Computed values

zirconium mononitride (Fm-3m), in shear on (111) along [11-2], other stresses relaxed | r²SCAN (remark: past the first instability in r2SCAN) | interatomic distance of the most elongated Zr-N neighbor pair at 28% applied shear strain 2.494 Å | interatomic distance of the most elongated Zr-N neighbor pair at 31.5% applied shear strain 2.529 Å | interatomic distance of the most elongated Zr-N neighbor pair at 35% applied shear strain 2.566 Å | interatomic distance of the most elongated Zr-N neighbor pair at 38.5% applied shear strain 2.606 Å | interatomic distance of the most elongated Zr-N neighbor pair at 42% applied shear strain 2.649 Å | interatomic distance of the most elongated Zr-N neighbor pair at 45.5% applied shear strain 2.695 Å